DFT results

Q: What does RPBE//rev-vdW-DF2 give for the reaction MoCl5* + Si* → MoCl4* + SiCl* on Mo(110) (remark: this method puts whole depositions too far uphill)?
A: The reaction energy at infinite separation of the adsorbed species is -0.85 eV.

Task: estimate the optB88-vdW//r²SCAN+rVV10 result for the reaction O-H* + Ru(tmm)(CO)3 → O-Ru(CO)3(tmm·H)* (Ru(tmm)(CO)3 = tricarbonyl(trimethylenemethane)ruthenium) at a full inhibitor layer of butanoic acid (bound by nPrCOOH + OH* → C4H7O2* + H2O; 3.4 per nm²) on a-SiO₂ with a surface OH coverage of 4.1 per nm² (1.45 nm² cell) (remark: not checked against measurements; one patch of a glass that a learned potential made; the slab has a lower form).
Answer: reaction energy before product desorption, relative to the separated reactants 0.45 eV

Task: estimate the r²SCAN+rVV10//rev-vdW-DF2 result for the reaction C2H2* + O* → CHC* + OH* on Rh(111) (remark: not checked against measurements; the slab's lower magnetic state isn't used).
Answer: reaction energy at infinite separation of the adsorbed species 0.46 eV

Q: What does rev-vdW-DF2 give for the reaction SiH3OC(CH3)(CHC(CH3)(O))* → SiH2OC(CH3)(CHC(CH3)(O))* + H* on Ir(211) (remark: not checked against measurements; a lower, chelated state may have been missed; a pose with a barely broken bond is lower)?
A: The reaction energy at infinite separation of the adsorbed species is -1.67 eV.

Task: estimate the rev-vdW-DF2 result for Ni(CH₂CHCH₂)(a) → Ni(a) + CH₂CHCH₂(a) on the NiSi₂(111) surface terminated by Si (remark: this method puts whole depositions too far uphill).
Answer: reaction energy at infinite separation of the adsorbed species 0.27 eV

Task: estimate the optB88-vdW//rev-vdW-DF2 result for the conversion of Mo(NH₂)Cl₂* and H* to Mo(NH₂)Cl* and HCl* on the mixed Mo–N termination of β-Mo₂N(001) (remark: this method puts whole depositions too far uphill; the program warned about an electronic state).
Answer: reaction energy at infinite separation of the adsorbed species 1.73 eV

Task: estimate the r²SCAN+rVV10//rev-vdW-DF2 result for *CH₃NCNCH₃ → *CH₃NCNCH₂ + *H on CoSi₂(111) (Si-terminated) (remark: not checked against measurements).
Answer: reaction energy at infinite separation of the adsorbed species 0.81 eV

Task: estimate the RPBE//rev-vdW-DF2 result for the reaction NH3* → NH2* + H* on Ru(0001) precovered with 0.6 cymene per nm² (1.59 nm² cell, cymene: p-cymene) (remark: not checked against measurements).
Answer: reaction energy at infinite separation of the adsorbed species -0.04 eV

Q: What does optB88-vdW//rev-vdW-DF2 give for the reaction AlClI2* → AlI2* + Cl* on Al/Sc-terminated Al3Sc(111) (remark: this method puts whole depositions too far uphill)?
A: The reaction energy at infinite separation of the adsorbed species is 0.02 eV.

Q: What does r²SCAN+rVV10//rev-vdW-DF2 give for CHCHCHCHCH* → CHCHCHCH* + CH* on N/Ti-terminated TiN(100) (remark: not checked against measurements)?
A: The reaction energy at infinite separation of the adsorbed species is 1.12 eV.

Task: estimate the RPBE//rev-vdW-DF2 result for the decomposition of adsorbed BHN(C(CH₃)(NCH₃))(CH₃) to adsorbed BN(C(CH₃)(NCH₃))(CH₃) and adsorbed H over Cu(111) (remark: not checked against measurements).
Answer: reaction energy at infinite separation of the adsorbed species -0.08 eV

Task: estimate the HSE06-D3(BJ)//r²SCAN+rVV10 result for the reaction [C5H7O2]* + Ru(PhEt)(Et-chd) → [C5H7O2]Ru(PhEt)* + Et-chd (Ru(PhEt)(Et-chd) = (1-ethyl-1,4-cyclohexadiene)(ethylbenzene)ruthenium) at a full inhibitor layer of acetylacetone (enol) (bound by Hacac + NH2* → C5H7O2* + NH3; 3.4 per nm²) on amorphous Si3N4 with 4.3 NH2 and 4.3 NH per nm² (1.16 nm² cell) (remark: not checked against measurements; its edge-sharing tetrahedra may be unusually reactive; one patch of a glass that a learned potential made; the slab has a lower form).
Answer: reaction energy to the fully separated products, referenced to the separated reactants 2.22 eV